DD-RSH-CAM run on Al7InN8 (space group Cm, No. 8), Nb replacing Al, an ordered alloy, on the 4b site with 4 N neighbours at a mean 1.90 Å finished: nearest-neighbor Nb-N distance (charge state -1) = 2.11 Å, Nb dopant offset from the lattice site at q = -1 = 0.20 Å